Relaxed structures from a DFT study of the reaction NiCl2* → NiCl* + Cl* on Ni/Si-terminated NiSi(111) precovered with 5.2 CH3 per nm²

They can include metastable forms and reference structures, such as a clean host or a free molecule. Learned potentials proposed many of the starting structures, and made any amorphous part.

A slab (C6H18Ni42Si48), relaxed in rev-vdW-DF2 with the first 51 atoms held:
114
Lattice="12.2077 0 0 -3.6401 9.4845 0 0 0 25" pbc="T T F"
Si 10.925 0.632 6
Si 5.643 3.794 6
Si 0.36 6.955 6
Ni 10.224 2.833 6.214
Ni 4.942 5.995 6.214
Ni -0.341 9.156 6.214
Si 5.426 0.475 6.349
Si 0.144 3.637 6.349
Si 7.069 6.798 6.349
Si 1.746 1.488 6.425
Si 8.671 4.65 6.425
Si 3.389 7.811 6.425
Ni 3.874 2.291 6.56
Ni -1.409 5.453 6.56
Ni 5.516 8.614 6.56
Si 8.455 1.331 6.774
Si 3.172 4.492 6.774
Si -2.11 7.654 6.774
Ni 6.365 2.25 7.511
Ni 1.083 5.412 7.511
Ni 8.008 8.573 7.511
Ni -0.119 1.743 7.78
Ni 6.806 4.905 7.78
Ni 1.523 8.066 7.78
Si 9.998 2.662 8.517
Si 4.716 5.824 8.517
Si -0.567 8.985 8.517
Ni 2.372 1.702 8.731
Ni 9.297 4.863 8.731
Ni 4.015 8.025 8.731
Si 6.102 0.357 8.942
Si 4.499 2.505 8.866
Si 0.82 3.518 8.942
Si -0.783 5.667 8.866
Si 7.745 6.68 8.942
Si 6.142 8.828 8.866
Ni 8.229 1.16 9.077
Ni 2.947 4.321 9.077
Ni -2.336 7.483 9.077
Si 0.603 0.2 9.291
Si 7.528 3.361 9.291
Si 2.246 6.522 9.291
Ni 10.721 1.119 10.028
Ni 5.438 4.28 10.028
Ni 0.156 7.441 10.028
Ni 4.236 0.612 10.296
Ni -1.046 3.773 10.296
Ni 5.879 6.934 10.296
Si 2.147 1.531 11.033
Si 9.072 4.692 11.033
Si 3.789 7.854 11.033
Ni 6.73 0.579 11.218
Ni 8.349 6.886 11.244
Ni 1.412 3.745 11.295
Si 8.867 1.341 11.431
Si 3.571 4.532 11.425
Si -0.093 5.552 11.425
Si -1.707 7.654 11.429
Si 6.81 8.704 11.448
Si 5.167 2.389 11.469
Ni 7.314 3.156 11.529
Ni -3.228 9.462 11.526
Ni 2.066 6.36 11.581
Si 1.367 8.563 11.704
Si -0.298 2.195 11.763
Si 6.584 5.374 11.771
Ni 9.727 3.094 12.646
Ni 4.429 6.335 12.731
Ni -0.806 9.385 12.674
Ni 3.255 2.553 12.842
Ni -1.977 5.778 12.819
Ni 4.952 8.963 12.877
Si 6.56 0.292 13.602
Ni 0.558 5.652 13.606
Si 8.188 6.591 13.617
Ni 7.47 8.874 13.604
Ni 5.758 2.522 13.666
Si 0.956 0.315 13.812
Si 7.817 3.405 13.826
Ni 1.201 8.127 13.808
Ni -0.524 1.936 13.943
Si 4.208 4.318 13.893
Ni 6.362 5.082 13.944
Si -0.964 4.115 14.058
Si -0.956 7.391 14.139
Si 9.539 1.139 14.18
Si 1.474 3.466 14.202
Si 4.22 0.901 14.273
Si 2.603 6.327 14.278
Si 5.882 7.367 14.319
C 9.121 1.352 16.043
C -1.458 7.39 15.992
C 1.651 3.338 16.12
C 4.002 0.882 16.164
H -1.732 6.354 16.244
C 2.742 6.613 16.175
C 5.854 7.372 16.227
H -2.314 8.042 16.22
H 8.075 1.102 16.273
H 9.309 2.395 16.343
H 2.98 7.661 16.408
H 2.982 0.606 16.462
H 1.483 2.307 16.459
H 2.643 3.667 16.466
H 4.704 0.158 16.607
H 9.789 0.705 16.63
H 4.235 1.877 16.57
H 0.888 3.977 16.591
H 1.751 6.385 16.596
H 5.663 6.367 16.63
H -0.605 7.686 16.62
H 6.852 7.692 16.564
H 5.107 8.065 16.635
H 3.483 5.96 16.656
